Computed values

Compound & Space group & Case & Method & Remark & Result \\
\hline
bixbyite Sc$_{2}$O$_{3}$ & - & yttrium at the scandium position next to a missing scandium atom, most stable configuration on the diffusion path & GGA-PBEsol & a rival form or path lies close; not checked against measurements & relaxation volume at charge -3, Fermi level at the top of the valence band 16.5 Å3; defect relaxation volume in charge state -3 at E$_{F}$ = E$_{CBM}$ 13.6 Å3 \\
CO on a Si(100)-(2×1) slab whose dimer atoms each carry one Br & - & undissociated, 0.85 molecules/nm² & r²SCAN+rVV10 & - & q$_{ads}$ (Bader, net) -0.01 e; vacuum-level change caused by the adsorbate -0.01 eV \\
wurtzite AlN & P63mc & B on Al's site next to a vacancy of N, charge +1, Cs symmetry, local vibrational mode: the 2nd highest of 2 & PBEsol at r²SCAN's lattice & may lie within the host's longitudinal optical band & wave number within the harmonic approximation 961 cm⁻¹ \\
Pbcn-phase HfO$_{2}$ with Sc substituting 6.25% of the cations, compensated by O vacancies at 1.56% of O sites & - & polar-phase (001) in-plane lattice, ε$_{∥}$ = 0%, this phase in its lowest-energy epitaxial orientation, single quasirandom Hf$_{30}$Sc$_{2}$O$_{63}$ supercell & r²SCAN+rVV10 & - & average QTAIM atomic charge of Sc 2.12 e; average QTAIM atomic charge of Hf 2.74 e; average QTAIM atomic charge of O -1.37 e \\
the reaction SiH3CH3* → SiH2CH3* + H* on Si-terminated NbSi2(10-12) precovered with 7.8 CH3 per nm² & - & 1.53 nm² cell & RPBE//rev-vdW-DF2 & the barrier may be far too high, as the path may not begin at the reactant's lowest pose; the surface itself rearranges; the layer rearranges into a higher form than its reference, and a lower one may exist; may include a further rebuilding of the surface; any barrier to entering the layer is left out & E$_{TS}$ relative to the gas-phase reactant 1.27 eV \\
amorphous GaF3 & - & reaction Ga* + 3 F* + PMe3(g) → Ga vacancy + GaF3(PMe3)(g) at a top Ga atom (originally bonded to 5 F), 1.39 nm² cell & HSE06-D3(BJ)//r²SCAN+rVV10 & not checked against measurements; one site of one small amorphous model & overall reaction energy per atom removed 0.99 eV \\
Ge vacancy near the SiO$_{2}$/Si$_{0.5}$Ge$_{0.5}$(001) interface (Si$_{0.5}$Ge$_{0.5}$ strained to Si) & - & at a depth of 9.1 Å in the Si$_{0.5}$Ge$_{0.5}$ from interface 2, with 2 Ge + 2 Si as nearest neighbors & HSE06 & one site in one model & integrated spin density in charge state +1 1 μB; shortest Ge···Ge separation across the vacancy, charge state +1 3.39 angstrom; Hirshfeld spin population of the most spin-polarized atom, Si, charge state +1 0.44 μB \\
ZB InP & - & silicon at the indium position next to interstitial hydrogen, charge 0, C3v symmetry, local vibrational mode: the 6th highest of 7, mostly of atoms other than the defect's H and Si, degenerate, in a phonon gap & r²SCAN & - & mode KE fraction on one P at 2.31 Å from defect Si (max. of 3 values) 0.40; squared amplitude of the normalized mass-weighted eigenvector on a P atom 2.31 Å from the defect Si, 2nd largest of 3 such values 0.20; fraction of the mode's kinetic energy on a nearby P atom 0.06; 3rd highest kinetic energy distribution (KED) fraction among the 3 phosphorus atoms 2.31 Å from the defect's silicon 0.05 \\
the Σ11 (113)[1-10] symmetric tilt grain boundary in fluorite NiSi2 & - & pulled along its normal at 0 K with the lateral lattice held, 42-site bicrystal 3.8 Å across at its narrowest with boundaries 12 Å apart, 450 eV cutoff & GGA-PBEsol & not checked against measurements; a rearranged structure's, as it gave way in part first, so it may depend much on the loading steps; usually a few % past an instability & maximum normal stress in a first-principles tensile test 20.2 GPa \\
Si2Cl6 adsorbed on Co/Si-terminated CoSi(100) precovered with 2.6 CH2CHCH2 per nm² & - & 1.17 nm² cell & r²SCAN+rVV10//rev-vdW-DF2 & the same calculation in rev-vdW-DF2 missed its lab check on clean surfaces; it may split as it lands; the slab's lower magnetic state isn't used & adsorption energy (negative values indicate binding) -1.61 eV \\
corundum (Al$_{2}$O$_{3}$) & - & hafnium at the aluminum position next to interstitial hydrogen, spin magnetic moments of 1 and 0 μB in charge states +1 and 0, respectively & DD-r²SCAN & one charge is never the lowest (negative U); such values missed their lab check & E$_{rel}$ (q = +1, from the q = 0 geometry) 1.86 eV; mean number of phonons emitted (Huang–Rhys factor) on relaxing in charge state +1 from the charge 0 geometry 34; ħΩ (charge +1, +1/0 configuration coordinate) 48 meV; E$_{rel}$ (q = 0, from the q = +1 geometry) 1.90 eV; mean number of phonons emitted (Huang–Rhys factor) on relaxing in charge state 0 from the charge +1 geometry 34; ħΩ (charge 0, +1/0 configuration coordinate) 50 meV \\
4H-SiC & - & magnesium at the silicon position next to scandium at the silicon position, 4H structure, net charge -1, Cs-symmetric geometry & RPBE at r²SCAN's lattice & the ground state's spin is unsure & interatomic distance d_Mg–C from the defect Mg, averaged over 4 adjacent C atoms 2.076 angstrom \\
hydrogen-free a-SiOC containing 9 at.% carbon (Si$_{42}$C$_{10}$O$_{64}$ cell) & - & reaction Si-O + H2S → Si-SH + H-O of one molecule with one Si-O bond, at one 1.68 Å bond picked for a low transition state, with the attacked Si bonded to 3 O and 1 C, and the leaving O to 2 Si at an angle of 125° to the bond, before the molecule comes & r²SCAN+rVV10 & the glass is a bond-switching model & net Bader charge of the silicon atom under attack 3.14 e; partial charge (Bader) on the leaving O -1.61 e \\
splitting of surface-bound N$_{2}$H$_{4}$ into 2 surface-bound NH$_{2}$ fragments on iridium(211) with a pre-existing fluorine coverage of 12.8 atoms per nm² & - & supercell area of 1.09 nm² & r²SCAN+rVV10//rev-vdW-DF2 & the same calculation in rev-vdW-DF2 missed its lab check on clean surfaces' barriers; the layer rearranges into a higher form than its reference, and a lower one may exist; any barrier to entering the layer is left out & E$_{TS}$ relative to the gas-phase reactant -2.19 eV \\
MgCp2 adsorbed on bare anatase TiO2(101) & - & coverage 0.86 per nm², intact & r²SCAN+rVV10 & partly dissociated, with a bond stretched by over 18% & E$_{def}$(surface) 1.38 eV; adsorbate strain energy (distortion/interaction analysis) 3.27 eV; interaction energy (E$_{int}$) of the distorted fragments, adsorbate and surface -6.08 eV; ΔE$_{c}$,nl on adsorption (nonlocal dispersion term) -0.72 eV \\
polar orthorhombic (Pca21) ZrO2 with Y on 3.12% of the cation sites and H on 1.56% of the anion sites & - & stress-free, one quasi-random Zr31YO63H cell, uniform polarization reversal with oxygen crossing the cation planes, through Pbcm & LDA & the same calculation in r2SCAN+rVV10 missed its lab check; real films switch at far lower fields & forward-switching intrinsic E$_{c}$, from the steepest gradient of the energy–polarization path 14.1 MV/cm; intrinsic coercive field from the maximum slope of the switching path, backward 14.2 MV/cm \\
diamond (C) & - & yttrium substitutional, charge +2, spin 3/2, about C3v symmetry, nucleus: C with 3 C at 1.48 to 1.51 Å and 1 Y at 2.00 Å, with the most spin, mean of 3 alike & r²SCAN on HSE06 geometries & the ground state is unsure & Voronoi spin population of the atom 0.557 electrons \\
wurtzite BeO & P63mc & F on O's site next to interstitial H, charge 0, Cs symmetry, local vibrational mode: the highest of 3, an asymmetric Be-H-Be stretch & r²SCAN & - & KE(defect H)/KE(mode) 0.97; angle between the c axis and the displacement of the defect H atom 90 deg \\
Si$_{0.5}$Ge$_{0.5}$(100)(2×1) with one F per dimer atom & - & etch step (*Ge)(*GeF)(*Si)SiF + F(g) → (*Ge)(*GeF)SiF2 + *Si• (F• breaking the Si-Si back bond), site with one Si atom initially bonded to one F (1.59 Å), one Si (2.36 Å) and two Ge (2.39, 2.47 Å), 1.22 nm² surface cell & HSE06-D3(BJ)//r²SCAN+rVV10 & not checked against measurements; a structure isn't fully relaxed; its electronic state is in doubt; one random arrangement of the alloy & reaction energy referenced to the separated reactants -3.44 eV \\
amorphous In-Ga oxide (In:Ga = 1:2) & - & O atom (bonded to 1 In and 2 Ga at 1.86 to 2.15 Å), defect-free, quenched sample 5 & LAK on r²SCAN geometries & such values missed their lab check; a learned potential made the glass; the sign means little, as η is near 1 & ¹⁷O C_Q 4.52 MHz \\
monoclinic ZrO2 & P21/c & Nb on Zr's site next to Sc on Zr's site, charge 0, atom: O with 1 Nb at 1.88 Å, 1 Sc at 2.17 Å and 1 Zr at 2.22 Å, 1.9 Å from the defect & HSE06 ΔSCF on r²SCAN geometries & such values missed their lab check & ΔE$_{B}$(O 1s) relative to the same site in the perfect lattice 0.42 eV; ΔE$_{B}$(O 1s) relative to the perfect-crystal O site average 0.17 eV \\
Ni & Fm-3m & interstitial S, ferromagnetic, most stable site, S next to 6 Ni, S taken from H2S with release of H2 & PBEsol on rescaled RPBE geometries & not checked against measurements & energy of solution ΔE$_{sol}$ (ZPE not included) 1.94 eV; heat of solution with the ZPE correction calculated in RPBE 1.88 eV \\
HO$_{2}$⁻-mediated oxidation of the Si-Si bond of SiH$_{3}$-SiH$_{3}$ (cluster model for Si) in water & - & 1 extra explicit H2O, 1 M etchant, multistep oxidation & LC-ωPBE-D3(BJ)/SMD//B3LYP-D4 & this method missed its lab check; the change with temperature is unreliable; with so few waters the barrier may be far off & common logarithm of the transition-state theory (TST) rate per bond per second in 1 molar etchant at 80 °C 2.7 \\
Si_i near the SiO$_{2}$/Si$_{3}$N$_{4}$ interface & - & 6.6 Å into the amorphous Si3N4 from interface 2, bonded to 4 N at charge +4, bonded to 1 H + 2 N + 1 Si at charge -2, Fermi level at the VBM of amorphous Si3N4, against Si & HSE06 & one site in one model; its rebonding leaves an atom further out short of a bond; the defect moves or rebonds away from this site; not converged with the cell's size; not checked against measurements & formation energy of the +2 charge state -3.64 eV; formation energy of the +1 charge state -1.51 eV \\